Computed values

BeCd3Hg3S7 (space group R3m, no. 160); DFT-PBE; formation energy: -0.47 eV per atom
AgCu3Co2Sn2 (space group Amm2, no. 38); DFT-PBE; formation energy: 0.13 eV per atom
MoReSe4 (space group P-6m2, no. 187); vdW-DF (remark: doubtful: it includes the strain energy of another functional's geometry); formation energy: -0.22 eV per atom
In2Al2As3P (space group P1, no. 1); PBE+D3(BJ) (remark: doubtful: it includes the strain energy of another functional's geometry); formation energy: -0.30 eV per atom
BaCaAg2Si2 (space group Pmm2, no. 25); PET-MAD-S 1.6 (machine-learned potential); formation energy: -0.33 eV per atom
Zr2AlN3 (space group I4/mmm); DFT-PBEsol; formation energy: -1.61 eV per atom
YScN2 (space group P-4m2, no. 115); MACE-MPA-0+D3(BJ) (machine-learned potential); formation energy: -1.64 eV per atom
LaYNi2O6 (space group P4/mmm, no. 123); DFT-PBE; formation energy: -2.08 eV per atom
HfCoRuSi2 (space group Cmme, no. 67); DFT-PBEsol; formation energy: -0.77 eV per atom
GaAl2Sb3 (space group P3m1, no. 156); DFT-PBE; formation energy: -0.18 eV per atom
rock-salt PbTe (space group Fm-3m); PET-MAD-S 1.6 (machine-learned potential); formation energy: -0.53 eV per atom; vs expt.: formation enthalpy -70.3 kJ/mol, or -0.364 eV/atom
In3Ga4As7 (space group R3m, no. 160); revPBE+D3(BJ) (remark: doubtful: it includes the strain energy of another functional's geometry); formation energy: -0.17 eV per atom
ZrSSe (space group R3m); DFT (LDA); formation energy: -1.36 eV per atom
Sn2GeSiO8 (space group Cmm2, no. 35); DFT-PBEsol; formation energy: -1.93 eV per atom
PbSc2TiO6 (space group R32, no. 155); DFT-r2SCAN; formation energy: -2.95 eV per atom
SrZrO3 (space group P4/mbm); DFT-PBE; formation energy: -3.49 eV per atom; vs expt.: SrZrO3 (Pnma): formation enthalpy -1778.2 kJ/mol (298 K)
Au2In (space group P6_3/mmc, no. 194); revPBE; formation energy: -0.11 eV per atom
copper(I) bromide (CuBr) (space group P6_3mc, no. 186); DFT-PBEsol; formation energy: -0.34 eV per atom; vs expt.: CuBr (F-43m): formation enthalpy -104.6 kJ/mol (298 K)
MnFe3Pt2Co2 (space group Pmmm, no. 47); DFT-PBEsol; formation energy: -0.04 eV per atom
AuH4BiO4 (space group P2/m); PBE+D3(BJ); formation energy: -0.86 eV per atom
ReSnS2Te2 (space group P-6m2); DFT (LDA) (remark: doubtful: it includes the strain energy of another functional's geometry); formation energy: -0.06 eV per atom
Sn3SSe5 (space group P3m1, no. 156); DFT-r2SCAN (remark: doubtful: it includes the strain energy of another functional's geometry); formation energy: -0.42 eV per atom
SbBiCl4I4 (space group Pmmm, no. 47); PBE+D3(BJ); formation energy: -0.66 eV per atom
TaSbSe5 (space group P2/m, no. 10); DFT-PBE (remark: doubtful: it includes the strain energy of another functional's geometry); formation energy: -0.09 eV per atom
K2CaNI (space group P4/mmm, no. 123); LAK; formation energy: -0.68 eV per atom
SnSi5C6 (space group R3, no. 146); DFT-PBEsol; formation energy: -0.05 eV per atom
Ge7Sn (space group P3m1); PET-OMat-S (machine-learned potential); formation energy: 0.03 eV per atom
Pb3CGe2 (space group Cm); DFT-r2SCAN; formation energy: 0.71 eV per atom
CrPtAs (space group P-62m, no. 189); SevenNet-0 (machine-learned potential); formation energy: -0.19 eV per atom
AgAsSe2 (space group P4/mmm, no. 123); DFT (LDA); formation energy: -0.05 eV per atom; vs expt.: AgAsSe2 (phase not stated): formation enthalpy -54.4 kJ/mol (298 K, EMF)
Ni2NCl (space group P3m1); RPBE; formation energy: 0.13 eV per atom
SiAl (space group Cmmm, no. 65); rev-vdW-DF2 (remark: doubtful: it includes the strain energy of another functional's geometry); formation energy: 0.28 eV per atom